According to PBEsol+DMFT, NbW2Si6 (niobium tungsten silicide) (C222) has a maximum dynamically screened moment of a d shell in the paramagnetic state of 0.103 μ_B, a maximum instantaneous local moment of a d shell of 1.698 μ_B and a quasiparticle mass enhancement of 1.022.